With PBE0-D3(BJ) on r2SCAN+rVV10 geometries, we obtain for the reaction Al-O + H2O → Al-OH + H-O of one molecule with one Al-O bond in Zr2Al2O7 (amorphous) (at one 1.82 Å bond picked as typical, with the attacked Al bonded to 5 O, and the leaving O to 1 Al and 2 Zr at angles of 108° and 136° to the bond) (remark: a learned potential made the glass; the attacked bond doesn't fully break) a calculated zone-center band gap of the reacted supercell of 6.10 eV.